Crystal  Case  Functional  Remark  Quadrupole coupling C_Q of ¹⁷O [MHz]  Field-gradient asymmetry η
low-density amorphous InGaZnO4 (5.24 g/cm³)  O atom (bonded to 2 Ga and 1 Zn; 2.81 Å from the defect) at an O vacancy holding one H (charge -1; as H on metal; the missing O was bonded to 2 In and 1 Zn; nearest metals In at 1.6 Å, In at 1.8 Å, Zn at 2.2 Å, Zn at 2.6 Å and In at 3.4 Å)  r2SCAN meta-GGA  such values missed their lab check; a learned potential made the glass; metals trap two of the electrons, and in HSE06 such forms are almost never as stable as charge +1; the sign means little, as η is near 1  4.35  0.91